First-principles data

| formula | system | theory | remark | reaction energy per molecule (from the uncoated surface and the gas, negative if favourable) [eV] |
|---|---|---|---|---|
| unfunctionalized AlN(10-10) | ordered monolayer of the thiol C11H22S (R-SH → RS* + H*, R = undec-10-enyl, H* on a surface anion), surface density 4.32 molecules per nm², 2 in each cell | optB88-vdW on rev-vdW-DF2 geometries | not checked against measurements | -4.18 |